Computed values

formula  system  functional  remark  log10 of the rate constant from the adsorbed state in s⁻¹ at 250 °C
amorphous InGaZnO4 with 6.9 OH/nm²  reaction O-H* + Ru(PhEt)(Et-chd) → O-Ru(Et-chd)(PhEt·H)* (Ru(PhEt)(Et-chd) = (1-ethyl-1,4-cyclohexadiene)(ethylbenzene)ruthenium), 10 Pa gas pressure, 1.16 nm² cell  transition-state theory on HSE06-D3(BJ)//r2SCAN+rVV10  r2SCAN+rVV10 missed its lab check on sticking probabilities; a higher saddle may lie on the way; a lower path may exist; an unconfirmed saddle; crowded by its periodic images; from a constrained structure, not a true saddle; one patch of a glass that a learned potential made; the slab has a lower form; with estimated vibrations  -2.4